[r²SCAN+rVV10] Fe3Ir8 (C2/m, monoclinic): net magnetic moment μ = 0.3 Bohr magnetons per atom
[r2SCAN] SrMg2Ga2N4 (C2/m, monoclinic): net magnetic moment μ = 0.0 Bohr magnetons per atom
[r2SCAN] Na2TeO4 (Pbcn): net magnetic moment μ = 0.0 Bohr magnetons per atom
[r2SCAN] Zr4CuGa (I422, tetragonal): net magnetic moment μ = 0.0 Bohr magnetons per atom